{"formula": "cubic Y2O3", "sg": "Ia-3", "case": "vanadium (V, which isn't a vacancy) on Y's site, on the Y site with 6 O neighbours at a mean 2.28 Å, net spin 1 μB at charge +3 and 0 μB at charge +2", "xc": "HISS", "ΔQ in the one-dimensional configuration coordinate diagram (+3/+2) [amu^½ Å]": 3.22, "largest atomic displacement between the +3 and +2 charge states [Å]": 0.23}
{"formula": "β-Si₃N₄", "case": "silicon-site titanium complexed with a hydrogen interstitial defect (Ti_Si–Hᵢ), μ_tot(q = -2) = 1 μB, μ_tot(q = -3) = 0 μB, q = -2 in a metastable atomic configuration", "xc": "r2SCAN meta-GGA", "remark": "the pair isn't bound at some charges", "ΔQ in the one-dimensional configuration coordinate diagram (-2/-3) [amu^½ Å]": 2.16, "largest atomic displacement between the -2 and -3 charge states [Å]": 0.21}
{"formula": "rhombohedral AlLaO₃", "case": "hydrogen interstitial defect (Hᵢ), total magnetization (μB): 1 for q = 0, 0 for q = -1", "xc": "HISS", "remark": "one charge is never the lowest (negative U)", "ΔQ in the one-dimensional configuration coordinate diagram (0/-1) [amu^½ Å]": 2.39, "largest atomic displacement between the 0 and -1 charge states [Å]": 0.72}
{"formula": "indium gallium zinc oxide InGaZnO₄", "sg": "P2/m", "case": "oxygen-site nitrogen complexed with indium-site tin (N_O–Sn_In), ordered cation sublattice, In site [6 O, avg. 2.19 Å] and O site [1 Ga + 3 In, avg. 2.15 Å], net moment 1 μB (charge +1) and 0 μB (charge 0)", "xc": "DD-r2SCAN", "remark": "the pair isn't bound at some charges", "ΔQ in the one-dimensional configuration coordinate diagram (+1/0) [amu^½ Å]": 2.96, "largest atomic displacement between the +1 and 0 charge states [Å]": 0.17}
{"formula": "aluminum nitride AlN", "case": "aluminum-site gallium complexed with an aluminum vacancy defect (Ga_Al–v_Al), μ_tot(q = -2) = 1 μB, μ_tot(q = -3) = 0 μB, q = -2 in a metastable atomic configuration", "xc": "HSE06 hybrid DFT", "ΔQ in the one-dimensional configuration coordinate diagram (-2/-3) [amu^½ Å]": 1.63, "largest atomic displacement between the -2 and -3 charge states [Å]": 0.14}
{"formula": "α-quartz SiO₂", "case": "oxygen-site carbon complexed with silicon-site phosphorus (C_O–P_Si), μ_tot(q = +2) = 1 μB, μ_tot(q = +1) = 2 μB, q = +1 in a metastable atomic configuration", "xc": "DD-r2SCAN", "remark": "one charge is never the lowest (negative U); it has rearranged away from the named sites; the pair isn't bound at some charges", "ΔQ in the one-dimensional configuration coordinate diagram (+2/+1) [amu^½ Å]": 10.82, "largest atomic displacement between the +2 and +1 charge states [Å]": 0.76}
{"formula": "O vacancy near the o-HfO₂(100)/a-Al₂O₃ interface", "case": "orthorhombic HfO₂, 2.8 Å from interface 2, Hf CN = 4", "xc": "HSE06 hybrid DFT", "remark": "one site in one model; a nearby site is lower; a lower state of another sort isn't counted; this method missed its lab check; includes rebonding", "ΔQ = (Σ m_i ΔR_i²)^½ between charge states +2 and 0 [amu^½ Å]": 9.3}
{"formula": "4H-SiC", "case": "carbon-site fluorine complexed with a carbon vacancy defect (F_C–v_C), C(k) and C(k) sites, total magnetization 0 μ_B (q = +1) and 1 μ_B (q = 0), metastable structure at q = +1", "xc": "DD-r2SCAN", "ΔQ in the one-dimensional configuration coordinate diagram (+1/0) [amu^½ Å]": 3.45, "largest atomic displacement between the +1 and 0 charge states [Å]": 0.68}
{"formula": "anatase (TiO₂)", "case": "titanium-site copper (Cu_Ti), total magnetization (μB): 2 for q = -1, 1 for q = -2", "xc": "HISS", "ΔQ in the one-dimensional configuration coordinate diagram (-1/-2) [amu^½ Å]": 2.33, "largest atomic displacement between the -1 and -2 charge states [Å]": 0.30}
{"formula": "Ge", "case": "substitutional aluminum atom complexed with a substitutional nitrogen atom (Al_Ge–N_Ge), total magnetization (μB): 0 for q = 0, 1 for q = -1", "xc": "HSE06 hybrid DFT", "remark": "one charge is never the lowest (negative U)", "ΔQ in the one-dimensional configuration coordinate diagram (0/-1) [amu^½ Å]": 5.03, "largest atomic displacement between the 0 and -1 charge states [Å]": 0.50}
{"formula": "sapphire (Al₂O₃)", "case": "aluminum-site gold (Au_Al), total magnetization (μB): 0 for q = +2, 1 for q = +1", "xc": "HISS", "ΔQ in the one-dimensional configuration coordinate diagram (+2/+1) [amu^½ Å]": 1.58, "largest atomic displacement between the +2 and +1 charge states [Å]": 0.17}
{"formula": "bixbyite In₂O₃", "sg": "Ia3̄", "case": "nitrogen interstitial defect (Nᵢ), total magnetization (μB): 2 for q = +1, 1 for q = 0", "xc": "r2SCAN meta-GGA", "ΔQ in the one-dimensional configuration coordinate diagram (+1/0) [amu^½ Å]": 2.42, "largest atomic displacement between the +1 and 0 charge states [Å]": 0.11}
{"formula": "zinc oxide ZnO", "case": "zinc-site copper complexed with an oxygen vacancy defect (Cu_Zn–v_O), total magnetization (μB): 1 for q = 0, 0 for q = -1", "xc": "DD-r2SCAN", "remark": "one charge is never the lowest (negative U)", "ΔQ in the one-dimensional configuration coordinate diagram (0/-1) [amu^½ Å]": 4.77, "largest atomic displacement between the 0 and -1 charge states [Å]": 0.53}
{"formula": "monoclinic HfO2", "sg": "P21/c", "case": "Ba on Hf's site next to F on O's site, on the O site with 3 Hf neighbours at a mean 2.08 Å, net spin 1 μB at charge 0 and 0 μB at charge -1", "xc": "r2SCAN meta-GGA", "remark": "one charge is never the lowest (negative U)", "ΔQ in the one-dimensional configuration coordinate diagram (0/-1) [amu^½ Å]": 4.91, "largest atomic displacement between the 0 and -1 charge states [Å]": 0.29}
{"formula": "c-BN", "case": "native boron interstitial (Bᵢ), total magnetization (μB): 1 for q = 0, 0 for q = -1", "xc": "HSE06 hybrid DFT", "ΔQ in the one-dimensional configuration coordinate diagram (0/-1) [amu^½ Å]": 0.42, "largest atomic displacement between the 0 and -1 charge states [Å]": 0.04}
{"formula": "C", "sg": "Fd-3m", "case": "Al on C's site next to interstitial H, net spin 1 μB at charge -1 and 0 μB at charge -2", "xc": "r2SCAN meta-GGA", "remark": "the pair isn't bound at some charges", "ΔQ in the one-dimensional configuration coordinate diagram (-1/-2) [amu^½ Å]": 0.49, "largest atomic displacement between the -1 and -2 charge states [Å]": 0.15}